DFT results

When Ti2VO4 [Fdd2] is calculated with Boltzmann equation in r²SCAN+U, the r2SCAN+U coherence fraction κC/(κP + κC) at room temperature is 4.47 % and the mean fractional phonon linewidth ⟨Γ/ω⟩ at room temperature from r²SCAN+U is 1.3 %.
When NaMnAsO4 [Pnma] is calculated with Boltzmann equation in r²SCAN+U, the r2SCAN+U coherence fraction κC/(κP + κC) at room temperature is 15.06 % and the mean fractional phonon linewidth ⟨Γ/ω⟩ at room temperature from r²SCAN+U is 3.5 %.
When MgV2O5 [Cmcm] is calculated with Boltzmann equation in r²SCAN+U, the r2SCAN+U coherence fraction κC/(κP + κC) at room temperature is 6.81 % and the mean fractional phonon linewidth ⟨Γ/ω⟩ at room temperature from r²SCAN+U is 2.6 %.